Computed values

Formula	Symmetry	Theory	Remark	Mixing energy relative to Ni4TiSi3 and Pt4TiSi3 in the Cmm2 structure [meV atom⁻¹]
Ni2Pt2TiSi3	#3	HSE03	doubtful: it includes the strain energy of another functional's geometry	24.30